DFT results

At the the study of a defect (r2SCAN, against HSE06's band edges, with one trapped carrier's self-interaction removed) level, magnesium at the gallium position in Ga<sub>4</sub>Zn<sub>3</sub>Ge<sub>3</sub>N<sub>10</sub> (P2<sub>1</sub>) shows a defect formation energy E<sub>f</sub> (E<sub>F</sub> at midgap, most favorable chemical potentials) of 1.14 eV.

At the r2SCAN+U level, MoCrO<sub>4</sub> (I4<sub>1</sub>md) shows a maximum on-site magnetic moment of 2.42 Bohr magnetons, a magnetization of 0.73 T and a lowest energy among non-FM spin configurations, referenced to FM of 18.2 meV per magnetic atom.